[transition-state theory on optB88-vdW//r2SCAN+rVV10] clean Ru(0001), reaction [C8H17O3P]H* + Hf(NMe2)4 → [C8H17O3P]Hf(NMe2)3* + HNMe2 (Hf(NMe2)4 = tetrakis(dimethylamido)hafnium) at a full inhibitor layer of octylphosphonic acid (bound by OctPO3H2 → PC8H18O3* + ½ H2; 5.7 per nm²), less one molecule per cell,, cell footprint 1.57 nm², gas pressure set to 10 Pa (remark: not checked against measurements; a lower path may exist; from a constrained structure, not a true saddle; the reference layer relaxed to a lower form; with estimated vibrations): activation energy of the reaction from the adsorbed state, from the local Arrhenius slope at 250 °C = 5.78 eV, log10[k(250 °C)/s⁻¹] for the adsorbed precursor state reacting = -47.0, log10 γ (γ = reaction probability per collision) at 250 °C = -57.5
[transition-state theory on optB88-vdW//r2SCAN+rVV10] pristine TiN(100), reaction CH3S* + H2 → MeSH + H* at a full inhibitor layer of methanethiol (bound by MeSH → CH3S* + ½ H2; 6.2 per nm²), cell footprint 1.78 nm², gas pressure set to 10 Pa (remark: r2SCAN+rVV10 missed its lab check on layers' densities and losses): activation energy of the reaction from the adsorbed state, from the local Arrhenius slope at 250 °C = 0.87 eV, log10[k(250 °C)/s⁻¹] for the adsorbed precursor state reacting = 4.4, log10 of the backward rate constant (s⁻¹) at 250 °C = 10.7, E_a,des of the gaseous product at 250 °C (Arrhenius) = 0.88 eV, log10(k_des/s⁻¹) of the gaseous product at 250 °C = 8.4, log10 γ (γ = reaction probability per collision) at 250 °C = -13.3
[transition-state theory on r2SCAN+rVV10] bare CoSi2(111), ending in a Si-Co-Si trilayer, reaction aniline → C6H6N* + H* (by C-H scission), 1.10 nm² cell, gas at 10 Pa (remark: this method missed its lab check on sticking probabilities): activation energy of the reaction from the adsorbed state, from the local Arrhenius slope at 250 °C = 0.67 eV, log10 A (s⁻¹), reaction from the adsorbed state, 250 °C = 12.2, log10[k(250 °C)/s⁻¹] for the adsorbed precursor state reacting = 5.7, log10 of the backward rate constant (s⁻¹) at 250 °C = 8.4, log10 γ (γ = reaction probability per collision) at 250 °C = -0.9
[transition-state theory on r2SCAN+rVV10] β-Si₃N₄(0001) (surface coverage per nm²: 6.0 Cl, 6.0 NH), reaction MoF6 → MoF5(Cl)* + F* (in which the surface's Si-Cl bond parts, with what it took from the surface in brackets), cell footprint 1.50 nm², gas pressure set to 10 Pa (remark: this method missed its lab check on sticking probabilities): activation energy of the reaction from the adsorbed state, from the local Arrhenius slope at 250 °C = 1.69 eV, log10 A (s⁻¹), reaction from the adsorbed state, 250 °C = 10.9, log10[k(250 °C)/s⁻¹] for the adsorbed precursor state reacting = -5.3, log10 γ (γ = reaction probability per collision) at 250 °C = -19.2
[transition-state theory on HSE06-D3(BJ)//r2SCAN+rVV10] (101) surface of α-cristobalite SiO₂ with 4.9 single Si-OH groups per nm², reaction O-H* + MoCl5 → O-MoCl4* + HCl at a full inhibitor layer of (dimethylamino)trimethylsilane (bound by SiMe3(NMe2) + H* → SiC3H9* + C2H7N; 2.5 per nm²), less one molecule per cell,, cell footprint 1.63 nm², gas pressure set to 10 Pa (remark: not checked against measurements; an unconfirmed saddle; with estimated vibrations): activation energy of the reaction from the adsorbed state, from the local Arrhenius slope at 400 °C = 0.49 eV, log10[k(400 °C)/s⁻¹] for the adsorbed precursor state reacting = 7.1, log10 of the backward rate constant (s⁻¹) at 400 °C = 10.2, log10 γ (γ = reaction probability per collision) at 400 °C = -3.7
[transition-state theory on rev-vdW-DF2//r2SCAN+rVV10] amorphous HfO₂ film surface with an areal OH density of 6.7/nm², reaction Mo(PhEt)2 → Mo(PhEt)* + PhEt (Mo(PhEt)2 = bis(ethylbenzene)molybdenum), cell footprint 1.19 nm², gas pressure set to 10 Pa (remark: this method missed its lab check on sticking probabilities; a lower path may exist; an approximate top, which may be no true saddle; crowded by its periodic images; its electronic state is in doubt; one patch of a glass that a learned potential made; the saddle covers only part of the step; with estimated vibrations): activation energy of the reaction from the adsorbed state, from the local Arrhenius slope at 250 °C = 2.17 eV, log10[k(250 °C)/s⁻¹] for the adsorbed precursor state reacting = -9.0, log10 of the backward rate constant (s⁻¹) at 250 °C = 4.1, log10 γ (γ = reaction probability per collision) at 250 °C = -16.9
[transition-state theory on optB88-vdW//r2SCAN+rVV10] (2×1)-O/W(110) with 1/2 ML of O at 3-fold sites, reaction HfCp(NMe2)3 → C11H22HfN3* + H* (by C-H scission, on the surface's metal atoms; HfCp(NMe2)3 = (cyclopentadienyl)tris(dimethylamido)hafnium), cell footprint 1.13 nm², gas pressure set to 10 Pa (remark: r2SCAN+rVV10 missed its lab check on sticking probabilities; crowded by its periodic images): activation energy of the reaction from the adsorbed state, from the local Arrhenius slope at 250 °C = 0.95 eV, log10 of the backward rate constant (s⁻¹) at 250 °C = 4.7, log10 γ (γ = reaction probability per collision) at 250 °C = -5.9
[transition-state theory on r2SCAN+rVV10] clean Cu(110), reaction Ru(EtCp)2 → C14H17Ru* + H* (by C-H scission; Ru(EtCp)2 = bis(ethylcyclopentadienyl)ruthenium) at a full inhibitor layer of (dimethylamino)trimethylsilane (bound by SiMe3(NMe2) → SiC5H14N* + ½ H2; 1.9 per nm²), cell footprint 1.08 nm², gas pressure set to 10 Pa (remark: not checked against measurements; with estimated vibrations): activation energy of the reaction from the adsorbed state, from the local Arrhenius slope at 250 °C = 1.72 eV, log10 A (s⁻¹), reaction from the adsorbed state, 250 °C = 13.6, log10[k(250 °C)/s⁻¹] for the adsorbed precursor state reacting = -3.0, log10 of the backward rate constant (s⁻¹) at 250 °C = 3.1, log10 γ (γ = reaction probability per collision) at 250 °C = -14.2
[transition-state theory on optB88-vdW//r2SCAN+rVV10] clean Pt(111), reaction [C4H9O3P]H* + MoCl5 → [C4H9O3P]MoCl4* + HCl at a full inhibitor layer of butylphosphonic acid (bound by BuPO3H2 → PC4H10O3* + ½ H2; 4.8 per nm²), cell footprint 1.67 nm², gas pressure set to 10 Pa (remark: not checked against measurements; from a constrained structure, not a true saddle; the products lie above the transition state; with estimated vibrations): activation energy of the reaction from the adsorbed state, from the local Arrhenius slope at 400 °C = 0.64 eV, log10[k(400 °C)/s⁻¹] for the adsorbed precursor state reacting = 8.4, log10 γ (γ = reaction probability per collision) at 400 °C = -4.8
[transition-state theory on r2SCAN+rVV10] amorphous Ta₂O₅ film surface with an areal OH density of 4.7/nm², reaction C2H5O* + H2O → EtOH + OH* at a full inhibitor layer of ethanol (bound by EtOH + OH* → C2H5O* + H2O; 4.7 per nm²), cell footprint 1.27 nm², gas pressure set to 10 Pa (remark: this method missed its lab check on layers' densities and losses; one patch of a glass that a learned potential made; the slab has a lower form): activation energy of the reaction from the adsorbed state, from the local Arrhenius slope at 250 °C = 0.57 eV, log10 A (s⁻¹), reaction from the adsorbed state, 250 °C = 12.6, log10[k(250 °C)/s⁻¹] for the adsorbed precursor state reacting = 7.1, log10 of the backward rate constant (s⁻¹) at 250 °C = 11.0, E_a,des of the gaseous product at 250 °C (Arrhenius) = 0.54 eV, log10 of the product desorption prefactor in s⁻¹ (250 °C) = 17.7
[transition-state theory on rev-vdW-DF2//r2SCAN+rVV10] hydroxylated monoclinic ZrO2(-111), with 4.5 bridging OH per nm², carrying the product of O-H* + Ru(PhEt)(Et-chd) → O-Ru(PhEt)(Et-chd·H)*, reaction Ru(PhEt)(Et-chd·H)* + H2 → RuH(PhEt)* + Et-chd·H2, cell footprint 1.33 nm², gas pressure set to 10 Pa (remark: not checked against measurements; a lower path may exist; its electronic state is in doubt; the saddle may be that of another motion; with estimated vibrations): activation energy of the reaction from the adsorbed state, from the local Arrhenius slope at 250 °C = 1.51 eV, log10[k(250 °C)/s⁻¹] for the adsorbed precursor state reacting = -0.6, log10 of the backward rate constant (s⁻¹) at 250 °C = -1.6, log10 γ (γ = reaction probability per collision) at 250 °C = -13.5
[transition-state theory on optB88-vdW//r2SCAN+rVV10] bare C54-TiSi2(001), reaction Mo(PhEt)2 → C16H19Mo* + H* (by C-H scission; Mo(PhEt)2 = bis(ethylbenzene)molybdenum), 1.57 nm² cell, gas at 10 Pa (remark: r2SCAN+rVV10 missed its lab check on sticking probabilities; a higher saddle may lie on the way; crowded by its periodic images; the adsorbed molecule has a nearly broken bond; the slab has a lower form): activation energy of the reaction from the adsorbed state, from the local Arrhenius slope at 250 °C = 0.28 eV, log10[k(250 °C)/s⁻¹] for the adsorbed precursor state reacting = 12.0
[transition-state theory on ωB97M-V//r2SCAN+rVV10] a-Si₂N₂O with NH₂, OH and NH surface densities of 1.7, 3.4 and 3.4 nm⁻², reaction O-H* + Ru(PhEt)(Et-chd) → O-Ru(PhEt)(Et-chd·H)* (Ru(PhEt)(Et-chd) = (1-ethyl-1,4-cyclohexadiene)(ethylbenzene)ruthenium), cell footprint 1.18 nm², gas pressure set to 10 Pa (remark: r2SCAN+rVV10 missed its lab check on sticking probabilities; a lower path may exist; its edge-sharing tetrahedra may be unusually reactive; one patch of a glass that a learned potential made; the slab has a lower form): activation energy of the reaction from the adsorbed state, from the local Arrhenius slope at 250 °C = 1.73 eV, log10[k(250 °C)/s⁻¹] for the adsorbed precursor state reacting = -4.6, log10 of the backward rate constant (s⁻¹) at 250 °C = 3.7, log10 of the gross forward rate per site in s⁻¹ at 250 °C, not corrected for the reverse reaction = -9.0
[transition-state theory on rev-vdW-DF2//r2SCAN+rVV10] amorphous TiO₂ with 4.1 OH per nm² after the reaction O-H* + MoCp2H2 → O-MoH(C₅H₅)₂* + H₂, reaction MoH(C5H5)2* + H2 → MoH2(C5H5)2* + H* (with that H on an atom that held the fragment, and then MoC10H12 leaves to the gas), cell footprint 1.46 nm², gas pressure set to 10 Pa (remark: not checked against measurements; an approximate top, which may be no true saddle; one patch of a glass that a learned potential made; with estimated vibrations): activation energy of the reaction from the adsorbed state, from the local Arrhenius slope at 250 °C = 0.75 eV, log10[k(250 °C)/s⁻¹] for the adsorbed precursor state reacting = 4.1, log10 of the backward rate constant (s⁻¹) at 250 °C = 1.9, log10 γ (γ = reaction probability per collision) at 250 °C = -8.2
[transition-state theory on rev-vdW-DF2//r2SCAN+rVV10] clean Mo(110), reaction MoCl5 → MoCl4* + Cl* at a full inhibitor layer of (dimethylamino)dimethyl(octyl)silane (bound by SiMe2(nOct)(NMe2) → SiC12H28N* + ½ H2; 2.6 per nm²), cell footprint 1.54 nm², gas pressure set to 10 Pa (remark: not checked against measurements; each molecule is taken to wait as the bound ion; from a constrained structure, not a true saddle; the adsorbed precursor is ionized, so this holds only at about one per cell; with estimated vibrations): activation energy of the reaction from the adsorbed state, from the local Arrhenius slope at 400 °C = 1.60 eV, log10[k(400 °C)/s⁻¹] for the adsorbed precursor state reacting = 0.0, log10 of the gross forward rate per site in s⁻¹ at 400 °C, not corrected for the reverse reaction = 0.0
[transition-state theory on optB88-vdW//r2SCAN+rVV10] bare WC(0001), ending in W, reaction Hf(NMe2)4 → C8H23HfN4* + H* (by C-H scission; Hf(NMe2)4 = tetrakis(dimethylamido)hafnium) at a full inhibitor layer of (dimethylamino)trimethylsilane (bound by SiMe3(NMe2) → SiC4H12N* + CH3*; 1.1 per nm²), 0.88 nm² cell, gas at 10 Pa (remark: not checked against measurements; from a constrained structure, not a true saddle; with estimated vibrations): activation energy of the reaction from the adsorbed state, from the local Arrhenius slope at 250 °C = 0.55 eV, log10[k(250 °C)/s⁻¹] for the adsorbed precursor state reacting = 3.0, log10 γ (γ = reaction probability per collision) at 250 °C = -5.5
[transition-state theory on optB88-vdW//r2SCAN+rVV10] amorphous Al2O3 with 7.2 OH per nm², reaction O-H* + MoO2Cl2 → O-MoO2Cl* + HCl at a full inhibitor layer of trimethoxy(phenyl)silane (bound by SiPh(OMe)3 + H* → SiC8H11O2* + CH4O; 1.8 per nm²), 1.11 nm² cell, gas at 10 Pa (remark: not checked against measurements; one patch of a glass that a learned potential made; the slab has a lower form; with estimated vibrations): activation energy of the reaction from the adsorbed state, from the local Arrhenius slope at 400 °C = 0.91 eV, log10[k(400 °C)/s⁻¹] for the adsorbed precursor state reacting = 6.4, log10 of the backward rate constant (s⁻¹) at 400 °C = 12.5, log10 γ (γ = reaction probability per collision) at 400 °C = -6.3
[transition-state theory on r2SCAN+rVV10] bare Co(0001), reaction Mo(cht)(CO)3 → Mo(cht)(CO)2* + CO* (Mo(cht)(CO)3 = tricarbonyl(cycloheptatriene)molybdenum), 0.84 nm² cell, gas at 10 Pa (remark: this method missed its lab check on sticking probabilities): activation energy of the reaction from the adsorbed state, from the local Arrhenius slope at 250 °C = 0.17 eV, log10 A (s⁻¹), reaction from the adsorbed state, 250 °C = 13.1, log10[k(250 °C)/s⁻¹] for the adsorbed precursor state reacting = 11.4, log10 of the backward rate constant (s⁻¹) at 250 °C = 4.4, log10 γ (γ = reaction probability per collision) at 250 °C = 0.0
[transition-state theory on optB88-vdW//r2SCAN+rVV10] Si₀.₅Ge₀.₅(100):OH,H with OH on Si and H on Ge in each dimer, alternating sides along the row, reaction O-H* + Ru(EtCp)2 → O-Ru(EtCp)* + EtCpH (Ru(EtCp)2 = bis(ethylcyclopentadienyl)ruthenium), cell footprint 1.22 nm², gas pressure set to 10 Pa (remark: r2SCAN+rVV10 missed its lab check on sticking probabilities; one random arrangement of the alloy): activation energy of the reaction from the adsorbed state, from the local Arrhenius slope at 250 °C = 1.81 eV, log10[k(250 °C)/s⁻¹] for the adsorbed precursor state reacting = -5.9, log10 of the backward rate constant (s⁻¹) at 250 °C = 7.1, log10 γ (γ = reaction probability per collision) at 250 °C = -13.4
[transition-state theory on optB88-vdW//r2SCAN+rVV10] amorphous WO3 with 4.1 OH per nm² (a model of tungsten's native oxide), carrying the product of O-H* + Mo(cht)(CO)3 → O-Mo(CO)3(cht·H)*, reaction Mo(CO)3(cht·H)* + H2 → MoH(CO)3* + cht·H2, cell footprint 1.46 nm², gas pressure set to 10 Pa (remark: not checked against measurements; a higher saddle may lie on the way; one patch of a glass that a learned potential made; the precursor's own reaction is doubtful): activation energy of the reaction from the adsorbed state, from the local Arrhenius slope at 250 °C = 1.25 eV, log10[k(250 °C)/s⁻¹] for the adsorbed precursor state reacting = -2.2, log10 γ (γ = reaction probability per collision) at 250 °C = -14.1
[transition-state theory on optB88-vdW//r2SCAN+rVV10] disordered RuO2 layer on Ru(0001), with 3.8 OH per nm² (a model of ruthenium's native oxide), carrying the product of MoCl5 → MoCl4* + Cl*, reaction MoCl4* + H2 → MoHCl3* + HCl, cell footprint 1.57 nm², gas pressure set to 10 Pa (remark: not checked against measurements; a lower path may exist; a structure isn't fully relaxed; its electronic state is in doubt; one patch of a glass that a learned potential made; the precursor's own reaction is doubtful): activation energy of the reaction from the adsorbed state, from the local Arrhenius slope at 250 °C = 1.12 eV, log10[k(250 °C)/s⁻¹] for the adsorbed precursor state reacting = -0.2, log10 of the backward rate constant (s⁻¹) at 250 °C = 10.5, log10 γ (γ = reaction probability per collision) at 250 °C = -14.7
[transition-state theory on optB88-vdW//r2SCAN+rVV10] bare Rh(111), reaction [C6H6N]* + MoO2Cl2 → Cl* + [C6H6N]MoO2Cl at a full inhibitor layer of aniline (bound by aniline → C6H6N* + ½ H2; 3.0 per nm²), 0.99 nm² cell, gas at 10 Pa (remark: not checked against measurements; an unconfirmed saddle; its electronic state is in doubt; r2SCAN+rVV10's magnetism here may be an artefact; with estimated vibrations): activation energy of the reaction from the adsorbed state, from the local Arrhenius slope at 400 °C = 0.95 eV, log10[k(400 °C)/s⁻¹] for the adsorbed precursor state reacting = 6.1, log10 of the backward rate constant (s⁻¹) at 400 °C = 11.4, log10 γ (γ = reaction probability per collision) at 400 °C = -3.9